According to PBEsol, Ge5Si3C2 in R3m, rhombohedral (-3% biaxial strain in the (0001) plane) has a cell length a of 3.515 Å, a lattice parameter c of 46.39 Å, a ρ of 4.732 g/cm3, an average distance from each atom to its closest neighbor of 2.138 Å, a shortest Si–X distance (X in the first shell) of 2.093 Å and a longest Si–X distance (X = first-shell neighbor) of 2.405 Å.